Simulation summary

ZrHfSi<sub>2</sub>SeS (space group Imm2) was studied in PET-OMAD-S (machine-learned potential), where its formation energy per atom equals -1.21 eV atom⁻¹.

rhombohedral Cs₂ZnS₂O₆ (space group R3̄m, rhombohedral) was studied in PW91, where its formation energy per atom equals -1.58 eV atom⁻¹.

GeSb<sub>2</sub>SeTe<sub>3</sub> (space group R3m) was studied in r2SCAN+rVV10 (remark: doubtful: it includes the strain energy of another functional's geometry), where its formation energy per atom equals -0.12 eV atom⁻¹.

Within LDA, a sheet of CrSiTe<sub>3</sub> (space group R-3) (1 layer thick) (remark: doubtful: it includes the strain energy of another functional's geometry) is found to have a formation energy per atom of -0.03 eV atom⁻¹.